Calculated properties

At the DD-PBE0 on HSE06 geometries level, In_Hf-S_O in baddeleyite-type HfO₂ (charge 0, spin 1/2, on the O site with 3 Hf at a mean 2.08 Å, about C1 symmetry, nucleus: S with 1 In at 2.36 Å, 2 O at 2.36 to 2.62 Å and 3 Hf at 2.46 to 2.84 Å, part of the defect and with the most spin) (remark: this charge is never the stable one; the isotropic part lacks core polarization) shows an isotropic component of the sulfur-33 hyperfine interaction of 35.0 MHz and a b(³³S) [A∥ = a + 2b] of 50.1 MHz.